Cs2Tl7I9 (Fmmm) was studied in GGA-PBE, where its magnetic moment per atom equals 0.0 μ_B/atom.